Simulation summary

Crystal, System, Theory, Remark, Distance from Zn to its nearest bonded O neighbour [Å], Length of the longest zinc–oxygen bond [Å]
hydroxyl-covered wurtzite-type ZnO(0001) bearing 5.6 bridge-bonded OH groups per square nanometer, "surface Zn atom (bonded to 4 O; 1.3 Å below the adsorbate-free surface's top heavy atom; one of 2 alike) beside intact adsorbed CO2, coverage 0.92 per nm²", r2SCAN+rVV10, the slab has an unscreened polarization field; a bond of the surface opens, 1.97, 2.02